DD-PBE0 run on (2H)_O in low-density a-InGaZnO4 (density 4.75 g/cm³) (remark: a learned potential made the glass; not checked against measurements) finished: standard deviation over sites of the transition level (+2/0) = 0.18 eV, standard deviation over sites of the transition level (+2/0, after any downhill hop at each charge) = 0.18 eV
LAK on r²SCAN geometries run on am-In2O3, O atom (bonded to 3 In; 3.95 Å from the defect) at interstitial H (charge -1; as H on metal; nearest metals In at 1.9 Å, In at 2.0 Å, In at 2.8 Å, In at 3.0 Å and In at 3.3 Å) (remark: such values missed their lab check; a learned potential made the glass; usually not the lowest form at this charge) finished: quadrupole coupling C_Q of ¹⁷O = 4.16 MHz
harmonic transition-state theory on optB88-vdW//rev-vdW-DF2 run on reaction Ir(acac)3* + O* → Ir(CH3C(O)CC(CH3)O)(acac)2* + OH* on Ir(211) precovered with 5.5 O per nm², 1.82 nm² cell, acac: acetylacetonate (remark: the same calculation in rev-vdW-DF2 missed its lab check on clean surfaces' barriers; the layer rearranges into a higher form than its reference, and a lower one may exist; the search may have missed a lower arrangement of the layer; may be too fast, as any rise to the separated fragments isn't counted) finished: log10 of the forward rate constant in s⁻¹ (200 °C, per site at unit coverages) = 4.0, log10 of the forward rate constant in s⁻¹ (300 °C, per site at unit coverages) = 5.7, log10 of the forward rate constant in s⁻¹ (400 °C, per site at unit coverages) = 6.9
hybrid DFT (HSE06) run on baddeleyite (zirconia), O–Nb defect pair (O_i–Nb_Zr), charge 0, spin 1/2, about C1 symmetry, nucleus: Zr with 8 O at 2.07 to 2.36 Å, 2.12 Å from the atom with the most spin (remark: this charge is never the stable one; the isotropic part is numerically unsure by about 3 MHz; the isotropic part lacks core polarization) finished: isotropic ⁹¹Zr hyperfine coupling a = 17.2 MHz
hybrid DFT (HSE06) run on two H sitting in one O vacancy of amorphous In-Ga oxide having In:Ga = 1:1 (remark: a learned potential made the glass; not checked against measurements) finished: standard deviation over sites of the lowest single-hop barrier (charge 0, H moves among the metals) = 0.50 eV, standard deviation over sites of the lowest single-hop barrier (charge 0, from two H on metals to one H on metal and a hydroxyl) = 0.09 eV
DFT (r2SCAN) run on In-substituted α-Ga2O3 (R-3c) ([In] = 2.6×10²¹ cm⁻³, 6.25% of Ga sites), non-SOC calculation, ordered array of neutral impurities, host at its undoped r2SCAN lattice constants (remark: not checked against measurements) finished: number of free carriers per dopant in the host's bands = 0.00
hybrid DFT (HSE06) run on GaSb (gallium antimonide), substitutional Br on the Sb site (Br_Sb) finished: distance from the Br atom to its nearest neighbour, Ga (charge +2) = 2.79 Å, displacement of the Br atom from the lattice site (charge +2) = 0.09 Å, distance from the Br atom to its nearest neighbour, Ga (charge +1) = 2.74 Å, displacement of the Br atom from the lattice site (charge +1) = 0.10 Å, distance from the Br atom to its nearest neighbour, Ga (charge 0) = 2.71 Å, displacement of the Br atom from the lattice site (charge 0) = 0.03 Å
r²SCAN+rVV10 run on α-cristobalite SiO2(101) surface with 4.9 single silanol groups per nm², band of the torsion of OH bonded to Si (mixed with the bend of OH bonded to Ta; the higher in wavenumber of 2 such; one mode per cell) at the reacting site before the step Ta-O-H* + HfCl4 → Ta-O-HfCl3* + HCl (earlier: TaCl5 binds at O-H and loses Cl as HCl, then H2O replaces the grafted group's Cl with OH, releasing HCl (four times)), A_cell = 1.6 nm² (remark: such values missed their lab check in r2SCAN+rVV10) finished: harmonic wavenumber = 974 cm-1, harmonic wavenumber with D in place of H = 722 cm-1
r²SCAN+rVV10 run on rock salt ZnO with Se on 8.33% of the anion sites, fully relaxed Zn48O44Se4 supercell finished: volume per cation site = 21.35 Å³
HSE06-D3(BJ)//r²SCAN+rVV10 run on hydrogen-terminated germanium (111) with one Ge-H bond per top-layer atom, etch step (*Ge)GeI3 + H(g) → *Ge• + GeHI3(g) (H• breaking the last Ge-Ge back bond), 1.25 nm² slab model (remark: its k-points omit Γ, so the gap may be too wide) finished: computed gap of the thin slab with its surface states (before the step) = 1.57 eV, highest occupied level of the slab (before the step, relative to vacuum) = -5.37 eV, lowest unoccupied level of the slab (before the step, relative to vacuum) = -3.80 eV
RPBE//rev-vdW-DF2 run on reaction Ru(PhEt)(chd)* → Ru(cyclo[C(CH2CH2)CHCHCHCHCH])(chd)* + H* on Ru(10-15) precovered with 11.8 H per nm², 1.69 nm² cell, PhEt: ethylbenzene, chd: 1,3-cyclohexadiene finished: energy of the transition state less that on the clean surface, both relative to the gas = 2.56 eV
r²SCAN molecular dynamics run on F/Si(100) at a coverage of 13.5 atoms/nm² (starting from the clean p(2×2) buckled-dimer surface), one impact of a neutral 15 eV Ar atom, normal incidence, aimed at a point 0.1 Å from the middle of the widest gap between the top atoms, trajectory passing 1.44 Å from F 0.5 Å below the top and 0.89 Å from Si 3.5 Å below the top, slab at 0 K (remark: one trajectory, not a mean) finished: greatest depth of the Ar (below the host's highest atom, negative above it) = 1.81 Å, closest approach of the projectile to any F atom = 1.93 Å, closest approach of the projectile to any Si atom = 2.05 Å, greatest recoil energy of any of the slab's Si atoms = 1.78 eV, greatest recoil energy of any of the slab's F atoms = 2.24 eV